First-principles data

Within DFT (PBE), C1 Si1 (P3m1) is found to have an energy relative to the P63mc phase of 0.97 meV atom⁻¹. Ag1 I1 (F4̄3m) was studied in vdW-DF, where its energy relative to the P63mc phase equals -4.20 meV atom⁻¹. S1 Zn1 (P6₃/mmc) was studied in PET-OMat-S (machine-learned potential), where its energy relative to the P63mc phase equals 343.5 meV atom⁻¹. C1 Sn1 (P3m1) was studied in DFT (r2SCAN), where its energy relative to the P63mc phase equals 0.19 meV atom⁻¹. Mo1 N1 (F4̄3m) was studied in DFT-LDA (remark: doubtful: it includes the strain energy of another functional's geometry), where its energy relative to the P63mc phase equals 434.6 meV atom⁻¹. Within PET-OMat-S+D3(BJ) (machine-learned potential), SnS2 (Fd-3m) is found to have an energy relative to the P63mc phase of 0.55 meV atom⁻¹.